First-principles data

We ran r2SCAN on R3m-phase InGaZnO$_{4}$ doped on the Ga site at Te/(Te + Ga) = 11.1 at.% (1.4×10²¹ Te atoms/cm³) (non-SOC calculation, crystal with distinct Ga and Zn layers, ordered array of charge-neutral dopants, local symmetry C$_{s}$, undoped lattice constants from r2SCAN) (remark: not checked against measurements; another form is close in energy, and other methods may prefer it) and found that its mean energy of the majority-spin Te p level in the conduction band (above the valence band edge) is 4.49 eV, its bottom of the majority-spin Te p level in the conduction band (above the valence band edge) is 4.36 eV, its top of the majority-spin Te p level in the conduction band (above the valence band edge) is 4.72 eV, its filling of the majority-spin Te p level in the conduction band is 0.0 % and its share on Te of the majority-spin Te p level in the conduction band is 36 %.